First-principles data

compound; space group; theory; remark; result
Al₃Co₃Nb₂TaLi₃; Imm2, orthorhombic; DFT-HSE06; -; "density 7.015 g/cm³; mean distance to the nearest neighbour 2.542 Å; lattice constant a 4.160 Å; lattice constant b 12.48 Å; lattice constant c 5.884 Å; mean distance from Ta to its 8 nearest neighbours 2.551 Å"
SnBaSO₂; P4/mmm, tetragonal; DFT-r2SCAN; -; "density 5.946 g/cm³; mean distance to the nearest neighbour 2.368 Å; mean distance from O to its 2 nearest neighbours 2.118 Å; mean distance from S to its 2 nearest neighbours 2.490 Å"
Cu7Ag; P-6m2; DFT-r2SCAN; -; "density 9.345 g/cm³; mean distance to the nearest neighbour 2.546 Å; lattice constant a 5.196 Å; lattice constant c 4.200 Å; mean distance from Ag to its 12 nearest neighbours 2.606 Å; mean distance from Cu to its 12 nearest neighbours 2.587 Å"
Sr4Mg4GaSn3; Pm; DFT-r2SCAN; -; "density 4.168 g/cm³; mean distance to the nearest neighbour 3.089 Å; lattice constant a 8.171 Å; lattice constant b 4.840 Å; lattice constant c 8.799 Å; β of the conventional cell 90.27 °"
bismuth oxytelluride; I4/mmm, tetragonal; DFT-r2SCAN; -; "density 9.408 g/cm³; mean distance to the nearest neighbour 2.564 Å; mean distance from Te to its 20 nearest neighbours 3.683 Å"
ordered K₂Na₀.₇₅Li₀.₂₅P; Imm2, orthorhombic; DFT-PBEsol; -; "density 1.828 g/cm³; mean distance to the nearest neighbour 3.122 Å; lattice constant a 5.113 Å; lattice constant b 20.65 Å; lattice constant c 8.821 Å; mean distance from Na to its 3 nearest neighbours 2.969 Å"
CrCs₃F₆; Fm3̄m, cubic; DFT-HSE06; -; "density 4.398 g/cm³; mean distance to the nearest neighbour 2.301 Å; lattice constant a 9.483 Å; mean distance from Cs to its 6 nearest neighbours 3.197 Å"
Rb3KZn2SnPb; Pm; DFT-HSE06; -; "density 3.900 g/cm³; mean distance to the nearest neighbour 3.236 Å; lattice constant a 6.988 Å; lattice constant b 6.678 Å; lattice constant c 7.187 Å; β of the conventional cell 107.3 °"
In₂Au₃AgBa₃; Cm, monoclinic; DFT-r2SCAN; -; "density 8.349 g/cm³; mean distance to the nearest neighbour 3.023 Å; lattice constant a 12.25 Å; lattice constant b 4.891 Å; lattice constant c 9.599 Å; β of the conventional cell 112.1 °"
Ca2MgCoS4; Pmm2; DFT-r2SCAN; -; "density 2.959 g/cm³; mean distance to the nearest neighbour 2.466 Å; mean distance from Mg to its 5 nearest neighbours 2.437 Å; mean distance from Co to its 5 nearest neighbours 2.367 Å"
Zr2Nb3MoN6; Amm2; DFT-r2SCAN; -; "density 8.089 g/cm³; mean distance to the nearest neighbour 2.191 Å; lattice constant a 5.590 Å; lattice constant b 3.014 Å; lattice constant c 15.62 Å; mean distance from Zr to its 6 nearest neighbours 2.279 Å"
Pd₄Ni₂Co₆Fe₃; Cm, monoclinic; DFT-PBEsol; -; "density 9.920 g/cm³; mean distance to the nearest neighbour 2.480 Å; lattice constant a 4.448 Å; lattice constant b 7.696 Å; lattice constant c 10.53 Å; β of the conventional cell 98.56 °"
TiTeSe₂; Pm, monoclinic; r²SCAN+D3(BJ); -; "density 5.966 g/cm³; mean distance to the nearest neighbour 2.564 Å; lattice constant a 5.483 Å; lattice constant b 3.579 Å; lattice constant c 9.566 Å; β of the conventional cell 98.67 °"
GaAl₅P₂As₄; C2, monoclinic; DFT-r2SCAN; -; "density 4.444 g/cm³; mean distance to the nearest neighbour 2.554 Å; lattice constant a 6.360 Å; lattice constant b 11.14 Å; lattice constant c 6.353 Å; β of the conventional cell 109.9 °"
NiRu₂IrLa₂; C2/m, monoclinic; DFT-r2SCAN; -; "density 11.07 g/cm³; mean distance to the nearest neighbour 2.758 Å; lattice constant a 9.431 Å; lattice constant b 5.103 Å; lattice constant c 5.389 Å; β of the conventional cell 122.3 °"
Sn6As2PSe6; C2/m; rev-vdW-DF2; -; "density 6.016 g/cm³; mean distance to the nearest neighbour 2.766 Å; lattice constant a 6.859 Å; lattice constant b 11.88 Å; lattice constant c 9.542 Å; β of the conventional cell 103.9 °"
Pb₃ZnS₄; Pm3̄m, cubic; DFT-r2SCAN; -; "density 6.934 g/cm³; mean distance to the nearest neighbour 2.901 Å; lattice constant a 5.801 Å; mean distance from Pb to its 6 nearest neighbours 2.901 Å; mean distance from Zn to its 6 nearest neighbours 2.901 Å"
ordered In₀.₅Al₀.₅Se₀.₅S₀.₅; Cm, monoclinic; DFT-r2SCAN; -; "density 3.814 g/cm³; mean distance to the nearest neighbour 2.414 Å; lattice constant a 10.98 Å; lattice constant b 5.875 Å; lattice constant c 6.831 Å; β of the conventional cell 92.64 °"
VAg₂BaSe₃S; P1, triclinic; DFT-PBEsol; -; "density 5.717 g/cm³; mean distance to the nearest neighbour 2.459 Å; lattice constant a 6.303 Å; lattice constant b 6.370 Å; lattice constant c 6.373 Å; mean distance from S to its 3 nearest neighbours 2.528 Å"
Ca₂Sr₂SO₃; Imm2, orthorhombic; DFT-HSE06; -; "density 3.798 g/cm³; mean distance to the nearest neighbour 2.426 Å; lattice constant a 5.241 Å; lattice constant b 5.412 Å; lattice constant c 10.34 Å; mean distance from O to its 6 nearest neighbours 2.618 Å"
Ga₂B₃P₅; Cm, monoclinic; DFT-r2SCAN; -; "density 3.693 g/cm³; mean distance to the nearest neighbour 2.048 Å; lattice constant a 11.37 Å; lattice constant b 3.433 Å; lattice constant c 8.553 Å; β of the conventional cell 118.3 °"
NiZn₃O₄; Cmmm, orthorhombic; DFT-HSE06; not the ground state; "density 6.891 g/cm³; mean distance to the nearest neighbour 2.119 Å; lattice constant a 6.011 Å; lattice constant b 8.501 Å; lattice constant c 3.007 Å; mean distance from Zn to its 6 nearest neighbours 2.130 Å"
Ba₄Zn₄P₂BiSbO₂; P1, triclinic; DFT-r2SCAN; -; "density 6.060 g/cm³; mean distance to the nearest neighbour 2.424 Å; lattice constant a 6.583 Å; lattice constant b 7.098 Å; lattice constant c 8.421 Å; mean distance from Sb to its 3 nearest neighbours 2.717 Å"
Au₅AgO₄; C2/m, monoclinic; DFT-r2SCAN; -; "density 11.59 g/cm³; mean distance to the nearest neighbour 2.024 Å; lattice constant a 9.926 Å; lattice constant b 6.636 Å; lattice constant c 5.565 Å; β of the conventional cell 115.3 °"
ordered In₀.₂Al₀.₂Ga₀.₆P₀.₆As₀.₄; Cm, monoclinic; DFT-HSE06; -; "density 4.410 g/cm³; mean distance to the nearest neighbour 2.397 Å; lattice constant a 20.69 Å; lattice constant b 3.979 Å; lattice constant c 5.646 Å; β of the conventional cell 105.8 °"
Ni₄MnSi₂Ge₄; I4̄2m, tetragonal; DFT-r2SCAN; -; "density 6.676 g/cm³; mean distance to the nearest neighbour 2.317 Å; lattice constant a 6.089 Å; lattice constant c 8.540 Å; mean distance from Ge to its 4 nearest neighbours 2.413 Å; mean distance from Si to its 4 nearest neighbours 2.274 Å"
Ag₃ClF₅; Imm2, orthorhombic; r²SCAN+D3(BJ); -; "density 5.452 g/cm³; mean distance to the nearest neighbour 2.115 Å; lattice constant a 4.764 Å; lattice constant b 10.38 Å; lattice constant c 5.591 Å; mean distance from F to its 2 nearest neighbours 2.148 Å"
Ti8Al2C3NO2; Cm; DFT-r2SCAN; -; "density 4.596 g/cm³; mean distance to the nearest neighbour 2.195 Å; lattice constant a 24.49 Å; lattice constant b 3.008 Å; lattice constant c 5.210 Å; β of the conventional cell 102.3 °"
IrCoTi₂As₂; P4̄m2, tetragonal; DFT-HSE06; -; "density 8.860 g/cm³; mean distance to the nearest neighbour 2.440 Å; mean distance from Ir to its 8 nearest neighbours 2.523 Å; mean distance from Co to its 8 nearest neighbours 2.424 Å"
ordered Mo₂.₅W₀.₅FeS₄; P1, triclinic; DFT-r2SCAN; -; "density 6.295 g/cm³; mean distance to the nearest neighbour 2.408 Å; lattice constant a 6.477 Å; lattice constant b 6.528 Å; lattice constant c 6.539 Å; mean distance from Mo to its 9 nearest neighbours 2.572 Å"
ZrTiNb2I12; C2/m; r²SCAN+D3(BJ); -; "density 5.332 g/cm³; mean distance to the nearest neighbour 2.834 Å; lattice constant a 14.60 Å; lattice constant b 12.54 Å; lattice constant c 7.236 Å; β of the conventional cell 119.7 °"
In₄AuCu₃AgPd₃; P3m1, trigonal; DFT-r2SCAN; -; "density 10.60 g/cm³; mean distance to the nearest neighbour 2.694 Å; lattice constant a 4.464 Å; lattice constant c 11.57 Å; mean distance from Cu to its 14 nearest neighbours 2.946 Å; mean distance from Au to its 14 nearest neighbours 3.020 Å"